DFT results

| compound | space group | case | method | result | experiment |
|---|---|---|---|---|---|
| Sr2CdBr6 | P-31m | at 1.5 GPa | r2SCAN+D3(BJ) | calculated band gap 3.65 eV | - |
| antimony(III,V) oxide | C2/m, monoclinic | - | r2SCAN+D3(BJ) | density 5.827 g/cm³; mean distance to the nearest neighbour 1.841 Å; lattice constant a 11.97 Å; lattice constant b 3.380 Å; lattice constant c 10.03 Å; β of the conventional cell 120.3 ° | SbO2 (phase not stated): density 6.64 g/cm³ (artificial, from specific gravity) |